| Formula | Symmetry | Case | Method | Result |
|---|---|---|---|---|
| CrB-type ScSi | - | Na substituting for Sc, 1 in 14 | r²SCAN+SOC | density of states within about 0.4 eV of the Fermi energy 0.481 states/eV per atom |
| orthorhombic WPt5 | No. 65 | point defect V(Pt)[0] (site 2 of 3), 36-atom simulation cell | DFT-HSE06 | density of states within about 0.4 eV of the Fermi energy 0.599 states/eV per atom |
| orthorhombic Ag8Au2Sn2BiSb3 | No. 42 | - | rMS-RPBEl | density of states within about 0.4 eV of the Fermi energy 0.345 states/eV per atom |
| trigonal ZrTaS2Te2 | No. 156 | vanadium substitutional on tantalum, 1 out of 4 | HSE06+D3(BJ) | density of states within about 0.4 eV of the Fermi energy 0.235 states/eV per atom; spin polarization ratio near the Fermi energy -0.10 %; total spin magnetic moment of the cell 3.047 Bohr magnetons; maximum local spin moment 2.345 Bohr magnetons |
| InAu7Ge2 | I4/mmm | Ni substituting for Au (4-fold site), 7.14% Ni | DFT-PBEsol | density of states within about 0.4 eV of the Fermi energy 0.382 states/eV per atom |
| Heusler HfNi2Al | No. 225 | - | rMS-RPBEl | density of states within about 0.4 eV of the Fermi energy 0.660 states/eV per atom |
| orthorhombic CrAl2 | No. 63 | - | DFT-PBEsol | density of states within about 0.4 eV of the Fermi energy 0.512 states/eV per atom; maximum local spin moment 1.825 Bohr magnetons |
| C15 TiCo2 | - | point defect Mg(Ti), 1 out of 8 | DFT (LDA) | density of states within about 0.4 eV of the Fermi energy 1.392 states/eV per atom |
| V5GaB2 | I4/mcm | neutral H interstitial, 32-atom cell | DFT-r2SCAN | density of states within about 0.4 eV of the Fermi energy 0.523 states/eV per atom |
| rhombohedral Ga6AlAsSb6 | No. 160 | - | DFT (LDA) | density of states within about 0.4 eV of the Fermi energy 0.050 states/eV per atom |
| rhombohedral ordered Sn0.25Ge0.75 | No. 166 | point defect Al(Ge) (site 3 of 3), 4.17% Al doping | HSE03 | density of states within about 0.4 eV of the Fermi energy 0.110 states/eV per atom |
| orthorhombic Ru5CuAl6 | No. 71 | point defect O(i)[0], 24-atom simulation cell | r²SCAN+rVV10 | density of states within about 0.4 eV of the Fermi energy 0.399 states/eV per atom |